At the r2SCAN with HSE06 band edges level, As replacing Si in Bi₂Si₂O₇ [#12] shows a transition level above valence band (+1/-1) of 2.15 eV and a transition level below conduction band (+1/-1) of 1.33 eV. At the HSE level, a vacant Cl site in C₁₄H₁₄Cl₂N₄Zn [#4] (site 2a at 0.08 0.18 0.37) shows a transition level above valence band (+1/0) of 3.48 eV, a transition level below conduction band (+1/0) of 1.80 eV, a transition level above valence band (0/-1) of 4.31 eV and a transition level below conduction band (0/-1) of 0.97 eV. According to r²SCAN, the (110) surface of α-Cu2P2O7 [C2/c] (ending in 3 O over Cu) has an outer atoms move out from slab middle (O) of -0.02 Å. At the r²SCAN level, the (0001) surface of Zr5Pb3O [P63/mcm] (ending in half a plane of Zr2O over Zr3Pb3) shows a surface energy of 1.14 J/m2.